compound, symmetry, case, method, remark, result
gallium mononitride, P6_3mc, "Ge substituting for N at the I1 intrinsic stacking fault on (0001), charge -1", HSE06 on r2SCAN geometries, not checked against measurements, "segregation energy (on the site nearest the fault plane, negative if bound, from the side of the polar fault on which the guest's energy is lower) -0.070 eV"
iridium, Fm-3m, Hf_Ir at the ISF on the (111) plane, DFT-r2SCAN, not checked against measurements, "segregation energy (on the site nearest the fault plane, negative if bound) -0.380 eV"
platinum, Fm-3m, Pb_Pt at the ISF on the (111) plane, DFT-r2SCAN, not checked against measurements, "segregation energy (on the site nearest the fault plane, negative if bound) -0.255 eV"
IrSi(011) slab with one Ge atom substituted at the Ir site 0.8 Å below its Si-terminated surface, -, "axes b < a < c, Ge relaxes off the site", r2SCAN+rVV10 on rescaled rev-vdW-DF2 geometries, "the same calculation in rev-vdW-DF2 missed its lab check on pure metals; metastable, as the impurity lies lower away from the site; reference state: a whole plane shifted sideways, so it may depend on the slab's size", "segregation energy (from the like site 3.5 Å deep, negative if this site is favored) -1.01 eV"
copper, Fm-3m, Li_Cu at the unstable stacking fault along the 1/6[11-2] slip path on (111), RPBE on r2SCAN geometries, not checked against measurements, "segregation energy (on the site nearest the fault plane, negative if bound) -0.030 eV"
elemental ruthenium, P6_3/mmc, substitutional Zn solute on the Ru site at a coherent (10-11) twin boundary, DFT-r2SCAN, not checked against measurements, "segregation energy (on the tighter site in the fault plane, negative if bound) -0.398 eV"
zinc monoxide, P6_3mc, "Br_O at the (10-10) IDB* inversion domain boundary, charge +1", HSE06 on r2SCAN geometries, not checked against measurements, "segregation energy (on the site nearest the fault plane, negative if bound) -0.042 eV"
carborundum, P6_3mc, "interstitial lithium atom at a (0001) single Shockley fault (1SSF) with (4,2) stacking, 6H polytype, Zhdanov numbers counted towards the Si face, charge +1", DFT-r2SCAN, not checked against measurements, "segregation energy (on the lowest site in or beside the fault, negative if bound, from the side of the polar fault on which the guest's energy is lower) 0.000 eV"
substitutional Ag at the Si site 0.6 Å below the Co/Si-terminated CoSi(100) surface, -, Ag relaxes off the site, r2SCAN+rVV10 on rescaled rev-vdW-DF2 geometries, the same calculation in rev-vdW-DF2 missed its lab check on pure metals; the slab may have a lower magnetic state, "segregation energy (from the like site 4.4 Å deep, negative if this site is favored) -1.13 eV"
Mo, Im-3m, Se on Mo's site at the top of the slip by 1/2[11-1] on (112), PBEsol on r2SCAN geometries, not checked against measurements, "segregation energy (on the site nearest the fault plane, negative if bound) -1.246 eV"
boron monoarsenide, F-43m, "substitutional Si solute on the As site at a coherent (111) twin boundary, a rotation twin, charge -1", PBEsol on rescaled r2SCAN geometries (VASP), not checked against measurements; uncertain by about 0.005 eV from the potential step across the fault, "segregation energy (on the site nearest the fault plane, negative if bound, from the side of the polar fault on which the guest's energy is lower) 0.007 eV; segregation energy (on the lowest site near the fault, negative if bound, from the side of the polar fault on which the guest's energy is lower) -0.008 eV"
W, Im-3m, Ir on W's site at the top of the slip by 1/2[1-11] on (110), RPBE on r2SCAN geometries, not checked against measurements, "segregation energy (on the site nearest the fault plane, negative if bound) -1.019 eV"
ruthenium monoaluminide, Pm-3m, manganese replacing aluminum at the fault corresponding to the peak of the [001](110) GSFE curve, DFT-r2SCAN, "not checked against measurements; the reference site may not be converged; this method probably overstates the magnetism; the straight path's top, though a path that relaxes sideways is lower", "segregation energy (on the site nearest the fault plane, negative if bound) 0.733 eV; segregation energy (on the lowest site near the fault, negative if bound) 0.008 eV"
elemental silicon, Fd-3m, "Zr_Si at the ISF on the (111) plane, charge 0", PBEsol on rescaled r2SCAN geometries (VASP), not checked against measurements; a lower structure may be missing, "segregation energy (on the site nearest the fault plane, negative if bound) -0.554 eV; segregation energy (on the lowest site near the fault, negative if bound) -0.555 eV"
germanium, Fd-3m, "Al_Ge at the ISF on the (111) plane, charge 0, with its carrier, as in a heavily doped crystal", PBEsol on rescaled r2SCAN geometries (VASP), not checked against measurements, "segregation energy (on the site nearest the fault plane, negative if bound) -0.046 eV"
Nb, Im-3m, "Y on Nb's site at the coherent twin boundary on (112), after sliding sideways from the ideal structure", DFT-r2SCAN, not checked against measurements; the reference site may not be converged, "segregation energy (on the site nearest the fault plane, negative if bound) -0.189 eV"
aluminium nitride, F-43m, "Sn_N at the ISF on the (111) plane, charge -1", PBEsol on rescaled r2SCAN geometries (VASP), not checked against measurements; uncertain by about 0.02 eV from the potential step across the fault, "segregation energy (on the site nearest the fault plane, negative if bound, from the side of the polar fault on which the guest's energy is lower) 0.592 eV; segregation energy (on the lowest site near the fault, negative if bound, from the side of the polar fault on which the guest's energy is lower) 0.171 eV"
indium monophosphide, F-43m, "Y substituting for In at the (110) antiphase boundary, after sliding sideways from the ideal structure, charge 0", HSE06 on r2SCAN geometries, not checked against measurements; the reference site may not be converged, "segregation energy (on the site nearest the fault plane, negative if bound) 0.875 eV; segregation energy (on the lowest site near the fault, negative if bound) -0.122 eV"
aluminium, Fm-3m, Au_Al at the unstable stacking fault along the 1/6[11-2] slip path on (111), DFT-r2SCAN, not checked against measurements, "segregation energy (on the site nearest the fault plane, negative if bound) -0.048 eV; change in the fault energy per 1% of sites (estimated for a dilute random solution) -1.3 mJ/m²"
indium monoantimonide, F-43m, "H interstitial at the (111) intrinsic stacking fault, charge +1", DFT-r2SCAN, not checked against measurements, "segregation energy (on the lowest site in the fault, negative if bound, from the side of the polar fault on which the guest's energy is lower) -0.036 eV"
ScSi(010) slab with one B atom substituted at the Si site 0.4 Å below its Sc-terminated surface, -, axes c < a < b, RPBE on rescaled rev-vdW-DF2 geometries, "the same calculation in rev-vdW-DF2 missed its lab check on pure metals; run without spin, though it may be magnetic; reference state: run without spin, though it may be magnetic", "segregation energy (from the like site 5.4 Å deep, negative if this site is favored) -0.04 eV"
AlAs, F-43m, "As on Al's site at the intrinsic stacking fault on (111), charge 0", HSE06 on r2SCAN geometries, not checked against measurements, "segregation energy (on the site nearest the fault plane, negative if bound) -0.139 eV"
Ni-terminated δ-Ni2Si(100) with Si substituted for one Ni atom 0.7 Å below the surface, -, axes b < a < c, rev-vdW-DF2, "this method missed its lab check on pure metals; reference state: run without spin, though it may be magnetic; reference state: a host atom moved far off its site", "segregation energy (from the like site 3.8 Å deep, negative if this site is favored) -0.37 eV"
cadmium(II) telluride, F-43m, "substitutional Zn solute on the Cd site at a coherent (111) twin boundary, a rotation twin, charge 0", DFT-r2SCAN, not checked against measurements, "segregation energy (on the site nearest the fault plane, negative if bound) 0.009 eV; segregation energy (on the lowest site near the fault, negative if bound) 0.001 eV; change in the fault energy per 1% of sites (estimated for a dilute random solution) 0.0 mJ/m²"
zirconium, P6_3/mmc, Cu substituting for Zr at the I2 intrinsic stacking fault on (0001), DFT-r2SCAN, not checked against measurements, "segregation energy (on the site nearest the fault plane, negative if bound) -0.014 eV; segregation energy (on the lowest site near the fault, negative if bound) -0.154 eV"
NiAl, Pm-3m, "Ni vacancy at the antiphase boundary on (112), with a shift of 1/2[11-1]", RPBE on r2SCAN geometries, not checked against measurements, "segregation energy (on the site nearest the fault plane, negative if bound) 0.210 eV; segregation energy (on the lowest site near the fault, negative if bound) -0.141 eV"
B in place of one Ti atom 0.2 Å below the TiN(100) surface, -, B relaxes off the site, rev-vdW-DF2, "this method missed its lab check on pure metals; run without spin, though it may be magnetic; reference state: run without spin, though it may be magnetic", "segregation energy (from the like site 4.2 Å deep, negative if this site is favored) -0.35 eV"
moly disilicide, I4/mmm, "Ga_Mo at the (110) stacking fault, with a shift of 1/4[1-11]", PBEsol on r2SCAN geometries, not checked against measurements, "segregation energy (on the site nearest the fault plane, negative if bound) 0.124 eV; segregation energy (on the lowest site near the fault, negative if bound) -0.169 eV"
scandium trialuminide, Pm-3m, "Ru substituting for Al at the (111) antiphase boundary, with a shift of 1/2[1-10]", RPBE on rescaled r2SCAN geometries (VASP), not checked against measurements, "segregation energy (on the site nearest the fault plane, negative if bound) 0.128 eV; segregation energy (on the lowest site near the fault, negative if bound) -0.230 eV"
IrAl, Pm-3m, "Co substituting for Al at the (110) antiphase boundary, with a shift of 1/2[1-11], after sliding sideways from the ideal structure", DFT-r2SCAN, not checked against measurements; an electronic state is unsure; the reference site may not be converged; a structure wasn't relaxed in its final electronic state, "segregation energy (on the site nearest the fault plane, negative if bound) 0.486 eV; segregation energy (on the lowest site near the fault, negative if bound) 0.433 eV"
N_Si in the surface plane of C54-TiSi2(111) (Si termination), -, "axes a < b < c, N relaxes off the site", RPBE on rescaled rev-vdW-DF2 geometries, "the same calculation in rev-vdW-DF2 missed its lab check on pure metals; the clean surface is partly reconstructed; reference state: metastable, as a structure with a displaced host atom lies lower", "segregation energy (from the like site 4.4 Å deep, negative if this site is favored) -2.10 eV"
gallium(III) antimonide, F-43m, "S substituting for Sb at the (110) antiphase boundary, charge +1", PBEsol on rescaled r2SCAN geometries (VASP), not checked against measurements, "segregation energy (on the site nearest the fault plane, negative if bound) 0.326 eV; segregation energy (on the lowest site near the fault, negative if bound) -0.039 eV"